r²SCAN gives CdPdCl4 in P-42c, no. 112 an energy of formation of -1.0 eV/atom.

r²SCAN predicts that Li4SiTe4 in I-42m, no. 121 has a net moment of 0.0 μB/atom.